[DFT-PBEsol] hexagonal Ti3Co2Al3 (space group No. 189) (remark: without LO-TO splitting): highest-frequency Γ mode without LO–TO splitting = 373 1/cm
[PET-MAD-S 1.6+D3(BJ) (machine-learned potential)] rhombohedral YInSe3 (space group No. 160) (remark: without LO-TO splitting): highest-frequency Γ mode without LO–TO splitting = 250 1/cm
[MEAM (force field)] monoclinic Pd8Cu3 (space group No. 12) (remark: without LO-TO splitting): highest-frequency Γ mode without LO–TO splitting = 214 1/cm
[DFT-PBEsol] tetragonal ScGeTe (space group No. 129) (remark: without LO-TO splitting): highest-frequency Γ mode without LO–TO splitting = 228 1/cm